Calculated properties

MnTiSnO6 (P42nm) / r2SCAN+U and HSE06 / strongest infrared line 271 cm-1 / strongest infrared line's intensity 3005 km/mol / total infrared intensity 13615 km/mol / highest polar longitudinal frequency 792 cm-1
tetragonal Ba3Si4 (P42/mnm), electrons in the conduction band / HSE06 with spin–orbit coupling / Seebeck coefficient at 600 K (doping 1e+18 per cm³) -197 μV/K / Seebeck coefficient at 600 K (doping 1e+19 per cm³) -281 μV/K / Seebeck coefficient at 600 K (doping 1e+20 per cm³) -170 μV/K / Seebeck coefficient at 600 K (doping 1e+21 per cm³) -79 μV/K
GeTeSe (Immm) / r2SCAN+rVV10 / mean on site force constant (Ge) 166 N/m / mean on site force constant (Te) 96 N/m / mean on site force constant (Se) 94 N/m
NaBaBO3 (C2/m), holes / r2SCAN with spin–orbit coupling (remark: The holes are so heavy that they may hop rather than move in bands, which the calculation assumes) / highest power factor over relaxation time (300 K) 9.8 ×10¹⁰ W/(m K² s) / highest power factor over relaxation time (600 K) 18 ×10¹⁰ W/(m K² s) / highest power factor over relaxation time (900 K) 19 ×10¹⁰ W/(m K² s)
NaAlW2O8 (C2/c), at 300 K / r2SCAN / frequency below which heat is carried (50%) 50 cm-1 / frequency below which heat is carried (90%) 295 cm-1
orthorhombic Bi2Ca2O7 (Imma) / r2SCAN / percent change of axes for 1 percent of volume (a) 0.28 / percent change of axes for 1 percent of volume (b) 0.34 / percent change of axes for 1 percent of volume (c) 0.38
hexagonal AuDyGe (P63mc) / r2SCAN with spin–orbit coupling (remark: The undoped crystal's own electrons and holes change the coefficient by 10 μV/K or more up to 10²⁰ per cm³ at 300 K, up to 10²⁰ at 600 K and up to 10²⁰ at 900 K, and the second set's often at heavier doping and lower temperature too. Those values, of which some even have their sign reversed, hang on the overlap, and on giving electrons and holes the same relaxation time. r2SCAN can close a real gap. In the DFT code and without spin-orbit coupling, HSE06 gives these bands no gap) / undoped Seebeck coefficient with scattering by density of states (300 K) 99 μV/K / undoped Seebeck coefficient with scattering by density of states (600 K) 57 μV/K / undoped Seebeck coefficient with scattering by density of states (900 K) 42 μV/K
monoclinic GaNaH3BP2O10 (C2/c) / r2SCAN (remark: has imaginary modes; without LO-TO splitting) / highest zone-center phonon 3556 cm⁻¹